## ZrLi in Pm$\bar{3}$m, cubic, constrained to the ZrRu lattice
DFT (PBEsol) results
DOS within ~0.2 eV of E$_{F}$: 1.006 states/eV per atom
mean Fermi speed: 3.358 10⁵ m/s